First-principles data

YAl3N4 (yttrium aluminum nitride) in #8, Pd(Al), ordered alloy, Wyckoff position 2a, coordinated by 4 N at an average distance of 1.95 Å
functional: HSE06
shortest Pd–N bond length, q = +3: 1.82 Å
displacement of Pd from the lattice site in charge state +3: 0.62 Å
shortest Pd–N bond length, q = +2: 1.92 Å
displacement of Pd from the lattice site in charge state +2: 0.80 Å
shortest Pd–N bond length, q = 0: 1.96 Å
displacement of Pd from the lattice site in charge state 0: 0.20 Å

the gas-phase dissociation As(OEt)3 → As(OEt)2 + OEt
functional: CCSD(T)//ωB97X-D3(BJ)
remark: not checked against measurements; a structure keeps a stray imaginary mode
ΔE_diss(0 K): 3.44 eV

reaction Al(CH3CH(CH2)CH3)3I* + ZrI3* → Al(CH3CH(CH2)CH3)2I* + Zr(CH3CH(CH2)CH3)I3* on Al-terminated D023-ZrAl3(110)
functional: harmonic transition-state theory on RPBE//rev-vdW-DF2
remark: an adsorbate has partly split
lg(kf/s⁻¹) at 200 °C, site-normalised, unit coverages: -7.1
lg(kf/s⁻¹) at 300 °C, site-normalised, unit coverages: -3.9
lg(kf/s⁻¹) at 400 °C, site-normalised, unit coverages: -1.7

the reaction Rh(acac)(cod)* → Rh(CH3C(O)CHC(CH2)O)(cod)* + H* on Rh(111) precovered with 23.5 B per nm², 1.57 nm² cell, acac: acetylacetonate, cod: 1,5-cyclooctadiene
functional: rev-vdW-DF2
remark: this method missed its lab check on clean surfaces' barriers; the layer has a lower arrangement that the search missed; the surface itself rearranges; the search may have missed a lower arrangement of the layer
saddle-point energy with respect to the gaseous reactant: -1.44 eV